DFT results

compound	symmetry	functional	result
Y₃AsS₂	#71	r2SCAN	V/N 22.3 Å³ per atom
Ca3TeSe2	P-3m1	r²SCAN + spin-orbit coupling	VB spin splitting 0.00 meV; valence-band linear Rashba/Dresselhaus spin-splitting coefficient 0.00 eV Å; spin-splitting energy ΔE (CB) 0.00 meV; spin-splitting coefficient α for conduction electrons 0.00 eV Å
C₁₀H₁₀Cl₆N₂O₂U	#2	r²SCAN+rVV10	hole effective mass at 5 degrees from the crystallographic a direction 4.1 m_e; effective mass of holes at an angle of 18° to [01−1] 19 m_e; effective mass of holes at 22° to the ac-plane normal 24 m_e
BiIn₂Ag₂	#127	r2SCAN	first-neighbor distance r(Ag–Ag) 2.88 Å; nearest-neighbour bond length d(Ag–In) 2.94 Å; nearest-neighbour bond length d(Ag–Bi) 3.25 Å